Calculated properties

formula  symmetry  system  theory  remark  result
hydroxylated wurtzite ZnO(10-10), with 3.0 terminal OH, 3.0 bridging OH and 3.0 H2O per nm²  -  reaction O-H* + Hf(NEtMe)4 → O-Hf(NEtMe)3* + HNEtMe (first ligand exchange), surface cell area 1.34 nm²  rev-vdW-DF2//r²SCAN+rVV10  r2SCAN+rVV10 missed its lab check on barriers; a barrierless path may exist  activation energy from the adsorbed state 0.02 eV; apparent activation energy (TS relative to the separated reactants) -1.08 eV; Ea,rev (from adsorbed products) 0.19 eV
Si–Si cleavage through HF-assisted water attack on Si(OH)3-SiH3 (a molecular model of silicon) in aqueous solution  -  associative attack at 1 molar etchant, with 3 more water molecules included explicitly  LC-ωPBE-D3(BJ)/SMD//B3LYP-D4  this method missed its lab check  Gibbs energy of activation at 25 °C taken as the largest increase from the reactants or any preceding minimum 120.0 kJ mol⁻¹; log10 of the Eyring rate constant per bond (s⁻¹) at 25 °C and 1 M etchant -8.2
zinc-blende GeSi  F-43m  Ag on Si's site  r²SCAN with HSE06 band edges  -  upper limit of the stable charge-state range 1 e
the aqueous conversion of [MoO2(C6H6O7)(OH)]⁻ (distorted octahedral, singlet, ligand bound by 1 alcohol O and 2 carboxyl O, protonated at carboxyl O ×2) to [MoO2(C6H6O7)(OH)(H2O)]⁻ (octahedral, singlet, ligand bound by 1 alcohol O and 1 carboxyl O, protonated at carboxyl O ×2)  -  balanced by liquid water; ligand, in any protonation state: citrate  PBE0-D3(BJ)/SMD//B3LYP-D4 with no outer waters  not checked against measurements  Gibbs energy change under standard-state conditions at 25 °C 10.9 kJ mol⁻¹